DFT results

1. K3Ta2NbO9 (space group Cmmm): SevenNet-l3i5 (machine-learned potential) (remark: without LO-TO splitting) maximum zone-center phonon frequency (no LO-TO splitting) 815 1/cm